Formula, Space group, Theory, Mean atomic volume [A^3/atom]
Li2SnGeSe3S, Cm, BEEF-vdW, 24.9